DFT results

YPt₅Si (space group P4/mmm, #123) | r2SCAN | crystal density 15.74 g cm⁻³ | signed distance to the hull of all other phases (positive above) -25 meV atom⁻¹ | cohesive energy 6.28 eV/atom | electronic density of states at the Fermi level N(EF) 0.22 per eV per atom
Be₂SbI (space group Pna2₁, #33) | r2SCAN | crystal density 4.58 g cm⁻³ | signed distance to the hull of all other phases (positive above) 226 meV atom⁻¹ | cohesive energy 2.88 eV/atom
Zn₄GaAlAs₂Se₄ (space group C2, #5) | r2SCAN | crystal density 5.00 g cm⁻³ | signed distance to the hull of all other phases (positive above) 24 meV atom⁻¹ | cohesive energy 3.07 eV/atom
TiGeF6 (space group P-1) | r2SCAN | crystal density 3.16 g cm⁻³ | signed distance to the hull of all other phases (positive above) -12 meV atom⁻¹ | cohesive energy 4.83 eV/atom
YAl2 (space group Fd-3m) | r2SCAN | crystal density 3.92 g cm⁻³ | signed distance to the hull of all other phases (positive above) -93 meV atom⁻¹ | cohesive energy 4.35 eV/atom | electronic density of states at the Fermi level N(EF) 0.60 per eV per atom [experimental value: density 3.933 g/cm³ (X-ray density)]
CsGaC₇Sb₂ (space group C2/m, #12) | r²SCAN+rVV10 | crystal density 4.20 g cm⁻³ | signed distance to the hull of all other phases (positive above) 42 meV atom⁻¹ | cohesive energy 5.88 eV/atom | electronic density of states at the Fermi level N(EF) 0.09 per eV per atom
Na2Ba2O3 (space group R-3m) | r²SCAN+rVV10 | crystal density 4.89 g cm⁻³ | signed distance to the hull of all other phases (positive above) 4 meV atom⁻¹ | cohesive energy 4.39 eV/atom
AgCuO₂ (space group P6₃/mmc, #194), spin polarization neglected | r2SCAN | crystal density 7.19 g cm⁻³ | cohesive energy 3.53 eV/atom | electronic density of states at the Fermi level N(EF) 0.819 per eV per atom
Sc₂Al₂C₃ (space group R-3m, #166), spin polarization neglected | r2SCAN | crystal density 3.54 g cm⁻³ | cohesive energy 6.04 eV/atom
Ta₄H₃ (space group I-43d, #220) | r²SCAN+rVV10 | crystal density 15.33 g cm⁻³ | signed distance to the hull of all other phases (positive above) 18 meV atom⁻¹ | cohesive energy 5.98 eV/atom | electronic density of states at the Fermi level N(EF) 0.27 per eV per atom
MgO (space group Fm-3m) | r2SCAN | crystal density 3.60 g cm⁻³ | cohesive energy 5.25 eV/atom [experimental value: density 3.56 g/cm³ (periclase, listed as specific gravity), cohesive energy 1000 kJ/mol]
Lu2C (space group P42/mnm) | r²SCAN+D4 | crystal density 10.23 g cm⁻³ | signed distance to the hull of all other phases (positive above) 107 meV atom⁻¹ | electronic density of states at the Fermi level N(EF) 0.36 per eV per atom
GeSeS (space group C2/c) | r²SCAN+D4 | crystal density 3.89 g cm⁻³ | signed distance to the hull of all other phases (positive above) 6 meV atom⁻¹ [experimental value: GeSeS (β): density 3.6 g/cm³ (after shock compression)]
orthorhombic neodymium gallate | r2SCAN | crystal density 7.49 g cm⁻³ | signed distance to the hull of all other phases (positive above) 0 meV atom⁻¹ [experimental value: density 7.561 g/cm³ (perovskite, from unit-cell volume)]
CuOsO₄ (space group Cmmm, #65) | r2SCAN | crystal density 8.48 g cm⁻³ | signed distance to the hull of all other phases (positive above) -2 meV atom⁻¹ | cohesive energy 4.88 eV/atom
pentatitanium trisilicide (Ti₅Si₃) (space group P6₃/mcm, #193) | PBEsol | crystal density 4.47 g cm⁻³ | signed distance to the hull of all other phases (positive above) -38 meV atom⁻¹ | electronic density of states at the Fermi level N(EF) 0.53 per eV per atom [experimental value: density 4.32 g/cm³ (hexagonal, X-ray density)]
ScAl₂Se₄ (space group R-3m, #166), spin polarization neglected | r²SCAN+rVV10 | crystal density 4.11 g cm⁻³ | cohesive energy 4.42 eV/atom | electronic density of states at the Fermi level N(EF) 0.418 per eV per atom
Ta₂NbN₃ (space group P-62m, #189) | r2SCAN | crystal density 12.73 g cm⁻³ | signed distance to the hull of all other phases (positive above) 16 meV atom⁻¹ | cohesive energy 7.43 eV/atom | electronic density of states at the Fermi level N(EF) 0.03 per eV per atom
LuCuO₂ (space group P6₃/mmc, #194) | r2SCAN | crystal density 7.76 g cm⁻³ | signed distance to the hull of all other phases (positive above) 31 meV atom⁻¹ | cohesive energy 6.05 eV/atom
Rb17BaMg9OF35 (space group I4mm) | r²SCAN+rVV10 | crystal density 4.14 g cm⁻³ | signed distance to the hull of all other phases (positive above) 20 meV atom⁻¹ | cohesive energy 4.46 eV/atom
Zr₅Cd₂PbB₈ (space group P3m1, #156) | r2SCAN | crystal density 7.49 g cm⁻³ | signed distance to the hull of all other phases (positive above) 54 meV atom⁻¹ | cohesive energy 5.98 eV/atom | electronic density of states at the Fermi level N(EF) 0.28 per eV per atom
Mg₅Hg₃ (space group P6₃/mcm, #193) | r2SCAN | crystal density 6.97 g cm⁻³ | signed distance to the hull of all other phases (positive above) -3 meV atom⁻¹ | cohesive energy 1.47 eV/atom | electronic density of states at the Fermi level N(EF) 0.26 per eV per atom
copper(II) tantalate (CuTa₂O₆) (space group Immm, #71) | r2SCAN | crystal density 8.14 g cm⁻³ | cohesive energy 6.65 eV/atom
Ba₇Ta₆O₂₁ (space group R-3m, #166) | r²SCAN+rVV10 | crystal density 8.30 g cm⁻³ | signed distance to the hull of all other phases (positive above) 8 meV atom⁻¹ | cohesive energy 7.02 eV/atom | electronic density of states at the Fermi level N(EF) 0.12 per eV per atom
PdGe2 (space group Cmce) | r2SCAN | crystal density 8.01 g cm⁻³ | signed distance to the hull of all other phases (positive above) 136 meV atom⁻¹ | cohesive energy 4.09 eV/atom | electronic density of states at the Fermi level N(EF) 0.34 per eV per atom
strontium hexafluorogermanate (SrGeF₆) (space group P4₂/m, #84) | r2SCAN | crystal density 4.25 g cm⁻³ | signed distance to the hull of all other phases (positive above) 19 meV atom⁻¹
Y₁₂Bi₃PdSe₈ (space group C2/m, #12) | r²SCAN+rVV10 | crystal density 6.59 g cm⁻³ | signed distance to the hull of all other phases (positive above) 17 meV atom⁻¹ | cohesive energy 5.29 eV/atom | electronic density of states at the Fermi level N(EF) 0.29 per eV per atom
Zr₄GaPbC₂ (space group P-6m2, #187) | r2SCAN | crystal density 7.76 g cm⁻³ | signed distance to the hull of all other phases (positive above) 35 meV atom⁻¹ | cohesive energy 6.27 eV/atom | electronic density of states at the Fermi level N(EF) 0.26 per eV per atom
CdI2-type germanium disulfide | r²SCAN+D4 | crystal density 3.80 g cm⁻³ | signed distance to the hull of all other phases (positive above) 123 meV atom⁻¹ [experimental value: GeS2 (phase not stated): density 2.94 g/cm³ (287 K)]
Zr₆Pb₃C₄ (space group P-6m2, #187) | PBEsol | crystal density 8.91 g cm⁻³ | signed distance to the hull of all other phases (positive above) 35 meV atom⁻¹ | electronic density of states at the Fermi level N(EF) 0.24 per eV per atom
ZrTaC₂ (space group R-3m, #166) | r2SCAN | crystal density 10.26 g cm⁻³ | signed distance to the hull of all other phases (positive above) -18 meV atom⁻¹ | cohesive energy 8.12 eV/atom | electronic density of states at the Fermi level N(EF) 0.27 per eV per atom
Ca2SnGe3O9 (space group P-1) | r2SCAN | crystal density 4.34 g cm⁻³ | signed distance to the hull of all other phases (positive above) 35 meV atom⁻¹ | cohesive energy 5.20 eV/atom